PBEsol predicts that the band of the N-C stretch of CH3 bonded to N (mixed with the C-C stretch of CH3 bonded to C; one mode per cell) at the reacting site after the step (O)2Hf(NEtMe)2* + H2O → (O)2Hf(NEtMe)(OH)* + HNEtMe (earlier: Hf(NEtMe)4 binds at O-H and loses NEtMe as HNEtMe, then the grafted group loses NEtMe as HNEtMe to another O-H) on amorphous SiO2 with a surface OH density of 4.1 nm⁻² (slab model with a cell area of 1.5 nm²) (remark: one small patch, and a learned potential made the glass; the product may have lower forms) has a mean bond distance of the stretching bonds of 1.451 Å.